monoclinic HfO2 (P21/c), calcium–sulfur defect pair (CaHf–SO), charge +1, spin 1/2, on the O site with 3 Hf at a mean 2.08 Å, about C1 symmetry, nucleus: O with 4 Hf at 2.12 to 2.28 Å, 2.82 Å from the atom with the most spin by HSE (remark: this charge is never the stable one) → atomic p spin population ρ_p (PAW sphere) 0.008 electrons